DFT results

GGA-PBE predicts that PbGeSiO₆ (P2) has a directionally averaged hole effective mass (harmonic mean) of 3.104 mₑ.